Calculated properties

compound, space group, case, functional, remark, calculated bandgap energy [eV], lab value
Cs5AuO2Te, P4/mmm, +1.5% uniaxial strain along [001], SCAN+rVV10, -, 1.24, -
NaTbS2, "R-3m, #166", -, HSE06 hybrid DFT, -, 3.07, -
Sn2S3Se, "C2/m, #12", -1% biaxial strain in the (001) plane, HSE06+D3(BJ), -, 1.41, -
Mg3Ga3Si2SbO14, "P321, #150", -, HSE06 hybrid DFT, -, 4.71, -
Mg5CoNi2O8, P4/mmm, -, OFR2, not the ground state, 0.00, -
HfAsO4F, C2/m, -, HSEsol, -, 6.64, -
In2Ga4AlSb7, "R3m, #160", -, MS1, -, 0.00, -
LuVPO, "Pmma, #51", +1% biaxial strain in the (100) plane, HSE06 hybrid DFT, -, 1.20, -
SeO2, P42/mnm, -, HSE06+D3(BJ), doubtful, 0.39, -
AgAlSe2, P42/m, -, DFT (PBEsol), -, 2.28, "AgAlSe2 (chalcopyrite, I-42d): band gap 2.55 eV"
calcium uranate (CaUO4), "R-3m, #166", -, HSE06 hybrid DFT, -, 3.85, -
Ni4CuAl3, P4/mmm, -, r2SCAN meta-GGA, -, 0.00, -
Pb3S2Te, P-3m1, P3m1 order with 33% unlike pairs, DFT (PBEsol), -, 0.33, -
In3GaS4Te2, "Cm, #8", at 6 GPa, EV93, doubtful: so small a gap may close between the k-points, 0.03, -
HfTiV2Se2Te6, "P1, #1", on the lattice of HfTiZr2Se2Te6, HISS, -, 0.00, -
MoNi5Si6, P4mm, -, r2SCAN meta-GGA, -, 0.00, -
TiMo2Si3Ge3, "C2, #5", +1.2% uniaxial strain along [010], HSE06 hybrid DFT, -, 0.00, -
Pd2Ni3GeSi3, Amm2, +3.6% shear strain between [010] and [100], HSE06 hybrid DFT, -, 0.00, -
BiTeSe3, P21/m, at 1 GPa, BEEF-vdW, -, 0.00, -
Hf6NO, P-3, -, mBEEF, -, 0.00, -
Al2Ti2O7, "C2/m, #12", -, DFT (PBEsol), -, 2.94, -
Ge6SnSi3C6, "Pm, #6", -, r2SCAN0, -, 1.62, -
MgNi2Te3, "P6_322, #182", +0.8% biaxial strain in the (0001) plane, SCAN, -, 0.00, -
In3Ga3S2Te4, "Cm, #8", -, HSE06+D3(BJ), -, 1.52, -
Ca2TaO3, Immm, at 16 GPa, mBEEF, -, 0.00, -
FePdCu2, "I-4m2, #119", -, HSE06 hybrid DFT, -, 0.00, -
ZrRe2Pd9, P4/mmm, -, DFT (PBEsol), -, 0.00, -
Hf2GeSiO8, "P2/m, #10", -, DD-RSH-CAM, -, 4.76, -
beta-Zn2V2O7, C2/m, +5.4% shear strain between [010] and [100], MGGAC, -, 2.90, -
BaSrNi2Zn2Ge4, "C222, #21", -, DFT (PBEsol), -, 0.00, -
HfV2TiN2, "Pm, #6", -, DFT (PBEsol), -, 0.00, -
SnPb3O6, "R3, #146", -, HSE06 hybrid DFT, -, 2.84, -